DFT results

Formula	Symmetry	Case	Theory	Adsorption energy of NH3 by r2SCAN [eV]
ordered Hf0.8Zr0.2C(001)	I4/m, no. 87	-	DFT-r2SCAN	-0.88
barium tantalum oxide BaTa2O6	Pbam, no. 55	(010) face	DFT-r2SCAN	-0.87